Computed values

Aea2 Si2CN4(100) on Pnma Sn2S3(001) by r2SCAN+rVV10 -> work of separation 0.48 J/m², shortest distance across 2.20 Å, interface dipole -0.17 eV
F-43m ZnS(110) on R3m KNO3(11-20) by r2SCAN+rVV10 -> work of separation 0.34 J/m², shortest distance across 2.15 Å, interface dipole 1.29 eV